Calculated properties

DFT-PBEsol gives Li6CoMnN4 in I222 (remark: doubtful) a volume per atom of 8.6 Å3/atom.